Compound; Theory; Total magnetic moment per atom [μB/atom]
ilmenite TiCoO3; r2SCAN+U; 0.00